Simulation summary

crystal; space group; system; theory; result
Sc6Ge2PS3; P-1; substitutional selenium on the sulfur site (site 1 of 2), on 1 of 9 sublattice sites; GAM; density of electronic states g(E) within roughly 0.4 eV on either side of the Fermi level 0.291 states/eV per atom
Cu2TeBr6; R-3; 2D sheet, thickness 1 layer; LDA; orientationally averaged effective hole mass (harmonic average) 1.033 m_e
FrLuSe2; -; (11-20) slab, thickness t ≈ 8 Å (ordered-cell indices), Cs substitution at the outermost Fr sites; HSEsol; conduction band minimum below the vacuum level 1.89 eV
ZnGaAlS4; I-4; substitutional thallium on the zinc site, on 1 of 5 sublattice sites; DD-PBE0; "computed largest gap near E_F 1.634 eV; computed highest occupied to lowest unoccupied eigenvalue gap 1.182 eV; total magnetic moment per cell 1 Bohr magnetons; largest on-site spin moment 0.247 Bohr magnetons"